Task: estimate the r²SCAN+rVV10 on rev-vdW-DF2 geometries result for an ordered monolayer of the sulfonic acid C12H26O3S (R-SO3H → RSO3* + H*, R = dodecyl, H* on a surface anion) on uncoated rutile-phase SnO2(110) (4.66 × 10¹⁴ molecules/cm², 2 per cell) (remark: not checked against measurements; sensitive to the slab's thickness; not every molecule is bonded to the surface).
Answer: reaction energy per molecule relative to the uncoated surface and gas-phase molecules (negative = favorable) -3.32 eV

Task: estimate the HISS result for C substituting for Si close to the interface between SiO2 and 4H-SiC(11-20) (3-C, 1-O bonded site in 4H-SiC, 0.9 Å from interface 1) (remark: one site in one model; one charge is only metastable; the same calculation in HSE06 missed its lab check).
Answer: defect level (+2/+1) above EV of 4H-SiC -0.29 eV and defect level (-1/-2) above EV of 4H-SiC 3.92 eV

Q: What does r²SCAN+rVV10 give for a ferroelectric Pca2_1 Hf0.5Zr0.5O2(001) film sandwiched between W(110) electrodes under short-circuit conditions (8 cation planes thick, ordered alloy, bcc W strained to fit the film, abrupt single-domain model, polarization counted from cubic fluorite, with 1/2 O removed and 1/2 N added for each outermost cation at its top interface) (remark: not checked against measurements; such voltages were far off in lab checks, mostly with the wrong sign)?
A: The (φn^top − φn^bottom)/e at zero displacement field is -0.33 V.

Task: estimate the rev-vdW-DF2//r²SCAN+rVV10 result for BF3 adsorbed on bare GaN(10-10) (coverage 1.01 per nm², intact) (remark: not checked against measurements; partly dissociated, with a bond stretched by over 18%).
Answer: ΔE_ads (negative means binding) -1.85 eV

Q: What does r²SCAN+rVV10 give for the clean m-WO3(001) surface with an adsorbed Ru_4 cluster (lowest in energy among the heaped or upright isomers)?
A: The shortest Ru-Ru bond length in the cluster is 2.26 Å, the closest contact with a surface O atom is 2.05 Å, the cluster charge by Bader (QTAIM) partitioning is 1.56 e, the ms of the cluster (Hirshfeld, net) is 2.1 μB and the adhesion energy of the cluster to the support, without cluster relaxation energy (positive = attractive) is 6.62 eV.

Task: estimate the r²SCAN+rVV10 result for Ga/V co-substituted HfO2 (monoclinic, P21/c) with cation fractions of 9.38% and 9.38%, respectively (fully relaxed, single Hf26Ga3V3O64 SQS).
Answer: εr^S (static, mean) 20.7, lowest principal static dielectric constant at constant strain 15.9, middle principal static relative permittivity at fixed strain 21.7 and largest principal static dielectric constant at fixed strain 24.3

Task: estimate the CCSD(T)//ωB97X-D3(BJ) result for the gas-phase dissociation Cu(NEt2) → Cu + NEt2 (remark: not checked against measurements).
Answer: energy required to break the bond at T = 0 K 2.25 eV

Q: What does PBEsol give for an ordered alloy with Rh on 1 of 16 Cu sites in Cu (space group Fm-3m) (neutral Cu15Rh cell of symmetry Im-3m, in tension along [110], other stresses relaxed)?
A: The true stress at 1% elongation is 1.58 GPa, the true stress at 2.5% elongation is 3.44 GPa, the true stress at 5% elongation is 5.37 GPa, the true stress at 6.2% elongation is 5.81 GPa, the true stress at 7.5% elongation is 5.96 GPa and the true stress at 8.8% elongation is 5.82 GPa.

Task: estimate the r2SCAN result for a KTaO3(100) slab (space group Pm-3m) (cubic perovskite, 16.0 Å slab, stepped surface, 5.64 × 5.64 Å surface cell, O atom 0.11 Å below the outermost atom) (remark: may depend on the slab's thickness).
Answer: QTAIM atomic charge -1.12 e and minimum O-Ta distance 1.785 Å

Task: estimate the r²SCAN on HSE06 geometries result for a Nb–La defect pair (Nb_Zr–La_Zr) in monoclinic ZrO2 (-1 charge state, S = 1/2, symmetry close to C1).
Answer: total spin population on the La atoms 0.00 electrons, total spin population on the Nb atoms 0.71 electrons, total spin population on the O atoms 0.20 electrons and total spin population on the Zr atoms 0.08 electrons

Task: estimate the ωB97M-V/SMD//B3LYP-D4 result for the first intermediate in the aqueous oxidation of the Si-Si bond of SiH2(OH)-SiH3 (a cluster model of silicon) by H2O2 with HCl (3 further explicit waters, etchant at 1 mol/L, its parts already together, multistep oxidation; at this point: adduct).
Answer: Wiberg bond index of the Si–Si bond to the leaving group 0.98, IAO partial charge of the central Si 0.79 e and leaving-silicon IAO charge 0.35 e

Task: estimate the r2SCAN result for an O–Ga defect pair (O_As–Ga_As) in zinc-blende GaAs (q = -1) (remark: such values missed their lab check, which had only other elements; one k-point can split like atoms by about 0.3 eV).
Answer: initial-state Ga 2p core-level binding energy shift relative to the pristine crystal for an atom 1.8 Å from the defect center -0.46 eV, initial-state Ga 2p core-level binding energy shift relative to the pristine crystal for an atom 2.2 Å from the defect center -2.17 eV, initial-state Ga 2p BE shift vs. the perfect crystal (avg. of 2 atoms, 2.8 Å from defect center) 0.43 eV, initial-state Ga 2p BE shift vs. the perfect crystal (avg. of 2 atoms, 3.2 Å from defect center) -1.00 eV, initial-state Ga 2p core-level binding energy shift relative to the pristine crystal for an atom 3.9 Å from the defect center 0.49 eV and initial-state Ga 2p core-level binding energy shift relative to the pristine crystal for an atom 4.4 Å from the defect center -0.79 eV

Task: estimate the PBEsol result for a perovskite SrTiO3/BaZrO3 (111) superlattice (alternating 1 and 1 cation layers, stress-free, space group P1, pseudocubic axes with a ≤ b ≤ c) (remark: the same calculation in r2SCAN+rVV10 missed its lab check; its symmetry isn't settled; omits the quantum motion that keeps real SrTiO3 non-polar).
Answer: polar soft-mode frequency ωSM along a 32 cm^-1, b-axis soft-mode frequency 21 cm^-1, soft-mode frequency ωs in the c direction 112 cm^-1, soft-mode fraction of the ionic dielectric constant along a 0.45, soft-mode share of the b-axis lattice permittivity 0.61 and ratio of the soft-mode dielectric strength to the ionic permittivity along c 0.31

Q: What does optB88-vdW//rev-vdW-DF2 give for SiH3CH3* → CH3* + SiH3* on Cl-precovered, Si-terminated TaSi2(10-12) (9.2 Cl/nm²) (surface cell area 1.53 nm²) (remark: not checked against measurements; the surface itself rearranges; the layer rearranges into a higher form than its reference, and a lower one may exist; the layer has a lower arrangement that the search missed; may include a further rebuilding of the surface; the layer is metastable)?
A: The reaction energy with each species adsorbed separately is 1.50 eV.

Task: estimate the r²SCAN+rVV10 result for MoCl5 adsorbed on bare Ta(110) (coverage 0.81 per nm², intact) (remark: at best metastable, as a reacted form is lower in r2SCAN+rVV10).
Answer: deformation energy of the surface 0.37 eV, energy cost of distorting the adsorbate from its free geometry to its adsorbed geometry 3.11 eV, adsorbate-surface interaction energy E_int at the adsorbed geometry -12.35 eV, nonlocal dispersion contribution to the adsorption energy -0.92 eV, change in zero-point energy upon adsorption 0.02 eV and top harmonic vibrational wavenumber of the adsorbate 352 cm^-1

Q: What does r2SCAN give for an O atom (bonded to 2 Ga and 1 Zn; 3.11 Å from the defect) at interstitial H (charge +1; as a hydroxyl; nearest metals Zn at 2.3 Å, Ga at 2.4 Å, Zn at 2.8 Å, Ga at 3.0 Å and Ga at 3.1 Å) in Ga-Zn-O in the amorphous phase (Ga:Zn at. ratio 2:1) (remark: such values missed their lab check; a learned potential made the glass)?
A: The ¹⁷O NMR quadrupolar coupling parameter C_Q is 5.31 MHz and the quadrupolar asymmetry parameter ηQ is 0.52.

Q: What does rev-vdW-DF2 give for *CH3CH2OH → *CH2CH2OH + *H on Rh(111) predosed with fluorine to 9.9 atoms nm⁻² (surface cell area 1.01 nm²)?
A: The transition-state C–H bond length for the bond being broken is 1.69 Å, the rigid-slab imaginary frequency at the first-order saddle point, given as a positive number is 507 cm^-1, the q_ads(TS), net Bader charge is 0.32 e and the change in forward activation energy on including zero-point energy is -0.16 eV.

Task: estimate the rev-vdW-DF2 result for an ordered monolayer of the thiol C11H24OS (R-SH → RS* + ½ H2, R = 11-hydroxyundecyl) on bare Pt(111) substrate (3.75 × 10¹⁴ molecules/cm², 1 per cell).
Answer: number of gauche defects in the chains 0 per cell, average number of bonds to the surface 3 per molecule and average S(molecule)–Pt(surface) bond distance 2.52 Å

Task: estimate the optB88-vdW//rev-vdW-DF2 result for AlCl3 adsorbed on the CH3O-precovered Al-terminated Al3Ta(110) surface (8.6 CH3O/nm²) (surface cell area 1.4 nm²) (remark: the same calculation in rev-vdW-DF2 missed its lab check on clean surfaces; the surface itself rearranges; the layer rearranges into a lower form than its reference; it may split as it lands).
Answer: binding energy to the surface (negative if bound) -0.67 eV

Q: What does DD-r²SCAN + one-dimensional multiphonon theory with HSE06 coupling give for a C interstitial defect (C_i) in c-Si (μ_tot(q = +1) = 1 μB, μ_tot(q = 0) = 0 μB) (remark: from an extrapolated curve; other routes probably dominate; such values missed their lab check badly, and real capture can be far faster)?
A: The σp(T = 300 K) for direct multiphonon capture of a hole at a defect of charge 0 is 4.9e-16 cm².

Q: What does HSE06 on r²SCAN geometries give for the recoil ejection of SO2 from the surface of monolayer MoS2 decorated with O at 11.5 per nm² (SO2 launched as a whole along the outward normal, its S having 2 bonds to surface O and lying 3.55 Å below the outermost atom, 1.40 nm² surface cell, T = 0 K) (remark: not checked against measurements)?
A: The energy required to fully detach neutral SO2 without re-optimisation of either fragment is 5.02 eV.

Task: estimate the BEEF-vdW on rev-vdW-DF2 geometries result for an ordered monolayer of the thiol C10H5F17S (R-SH → RS* + H*, R = 1H,1H,2H,2H-perfluorodecyl, H* on a surface anion) on clean α-Al2O3(1-102) surface (3.08 × 10¹⁴ molecules/cm², 3 per cell) (remark: not checked against measurements).
Answer: reaction energy per molecule relative to the uncoated surface and gas-phase molecules (negative = favorable) -1.76 eV

Q: What does r²SCAN molecular dynamics give for the recoil ejection of HfBr from the surface of rearranged form of bare monoclinic HfO2(001), then modified (O replaced by 2 Br: 0.9 per nm²) (kick along the outward normal to the group HfBr as a whole with ligands that it shared with its neighbours, which has 4 Hf-O and 1 Hf-Br bonds to the surface and whose Hf lies 1.93 Å below the highest atom, 1.06 nm² cell at 0 K) (remark: not checked against measurements; may be off, as the trajectory didn't conserve energy well; it passes close to another atom; a weaker kick sends it skimming sideways, and might free it in the end; the threshold for a recoil of one of its atoms alone could be quite different)?
A: The threshold recoil energy at which the Hf leaves as HfBrO2 is 21.4 eV.

Task: estimate the PBEsol ΔSCF on r²SCAN+rVV10 geometries result for a surface C atom (bonded to 3 Si, and to C of the adsorbate; 0.1 Å above the adsorbate-free surface's top heavy atom) beside intact adsorbed acetylacetone (enol) on bare 4H-SiC(11-20) (θ = 0.93 nm⁻²) (remark: at best metastable, as a reacted form is lower).
Answer: C 1s binding energy (referenced to the vacuum level of the adsorbate-free surface, calibrated to one measured line) 289.13 eV and EB(C 1s) − EB(substrate C 1s) 1.02 eV

Q: What does ωB97M-V//ωB97X-D3(BJ) give for the gas-phase protolysis Ta(CH3)3Cl2 + N2H4 → Ta(NH2NH)(CH3)2Cl2 + CH4?
A: The Eckart tunneling coefficient of the highest-lying transition state at 100 °C is 3.6, the Eckart tunneling coefficient of the highest-lying transition state at 200 °C is 2.2, the Eckart tunneling coefficient of the highest-lying transition state at 300 °C is 1.7 and the Eckart tunneling coefficient of the highest-lying transition state at 400 °C is 1.5.

Q: What does TASK give for F-decorated Ge dangling bond with three Ge back-bonds near the nitrided GeO2/Ge(001) interface (Ge side of interface 2, d = 0.9 Å) (remark: one site in one model; one charge is only metastable; a lower structure may be missing; the defect moves or rebonds away from this site; the same calculation in HSE06 missed its lab check)?
A: The thermodynamic transition level ε(0/-1) relative to the Ge valence band maximum is 2.90 eV.

Task: estimate the r²SCAN-D4/SMD//B3LYP-D4 result for the Si-N cleavage reaction in the SiN_x wet etch by aqueous NH3 (model cluster Si(NHSiH3)3-NH2) (3 additional explicit water molecules, 1 M etchant, associative mechanism) (remark: this method missed its lab check).
Answer: Int3 adduct free energy vs. free reactants (25 °C) 58.7 kJ/mol, TS4 Gibbs energy ΔG referenced to the separate reactants at 25 °C (Si–N bond rupture) 65.7 kJ/mol and Gibbs free energy change from the separated reactants to the product complex at 25 °C 3.3 kJ/mol

Q: What does HSE06 ΔSCF on r²SCAN+rVV10 geometries give for an F atom (in F3Si; bonded to Si; one of 2 alike) of reacted SiF4 (split into F3Si (on N and Si) and F (on Si)) on clean β-Si3N4(0001) surface (θ = 0.67 nm⁻²) (remark: its lab check passed, but had no case like this; the surface is metastable, as it has a lower form; other products may be lower)?
A: The F 1s binding energy (referenced to the vacuum level of the adsorbate-free surface, calibrated to one measured line) is 693.14 eV.

Q: What does PBE0-D3(BJ)//ωB97X-D3(BJ) give for gaseous BMe2(Me-amd) (name: (N,N'-dimethylacetamidinato)dimethylborane) (remark: not checked against measurements)?
A: The vertical IP is 7.87 eV and the adiabatic ionisation energy is 7.52 eV.

Q: What does rev-vdW-DF2 give for Ta(CH3O)(NH2) adsorbed on N-terminated ε-TaN(10-11)?
A: The net Bader charge of the adsorbate is 0.63 e, the work function change upon adsorption at one adsorbate per 1.12 nm² is -0.78 eV and the top harmonic vibrational frequency of the adsorbed species is 3414 cm^-1.

Task: estimate the harmonic transition-state theory on rev-vdW-DF2 result for the elementary reaction SiH2I2* → SiHI2* + H* on the Si-terminated (111) surface of C54-phase TiSi2 at a preadsorbed I coverage of 5.9 nm⁻² (surface cell area 1.36 nm²) (remark: this method missed its lab check on clean surfaces' barriers; the layer has a lower arrangement that the search missed; the surface itself rearranges; only an estimate, as no saddle converged).
Answer: log10 k_fwd (s⁻¹) at 200 °C -0.5, log10 k_fwd (s⁻¹) at 300 °C 1.7, log10 k_fwd (s⁻¹) at 400 °C 3.2 and log10 of the reactive sticking probability at 300 °C, assuming no blocking by the layer -11.0

Q: What does r²SCAN+rVV10 give for the reaction Si-O + NH3 → Si-NH2 + H-O of one molecule with one Si-O bond in a-CaMgSi2O6 (product state for one 1.7 Å Si–O bond chosen for a low-energy transition state, attacked Si bonded to 5 O, leaving O bonded to 2 Si with a bond angle of 126°) (remark: a learned potential made the glass; other bonds change too)?
A: The partial charge of the attacked silicon from Bader analysis is 3.21 e, the Bader charge on the leaving O atom is -1.51 e, the Bader charge of the molecule-derived N is -1.60 e and the AIM charge on the hydrogen atom being transferred is 0.67 e.